Simulation summary

Compound  Symmetry  Method  Remark  Alloy formation energy referenced to the Fm-3m phases of calcium and lithium [meV atom⁻¹]
cubic Li3Ca intermetallic  Pm-3m  PBE  doubtful: the cell and its end members may not have kept one structure  64.06